When C15 ZrMo₂ in Fd3̄m is calculated with rSCAN, the density of states within about 0.4 eV of the Fermi level is 0.570 states/eV per atom.